Computed values

With HISS, we obtain for a regular C-C bond with an added S atom near the SiO<sub>2</sub>/polar-face 4H-SiC interface (model 4) (1.1 Å into the 4H-SiC from interface 1, the Si face, (0001), of 4H-SiC against SiO2) (remark: one site in one model; a metastable level in HSE06; the defect moves or rebonds away from this site; the same calculation in HSE06 missed its lab check) a Fermi level above the 4H-SiC VBM at which charge states +2 and +1 have equal formation energy of 0.41 eV and a Fermi level above the 4H-SiC VBM at which charge states +1 and 0 have equal formation energy of 0.43 eV.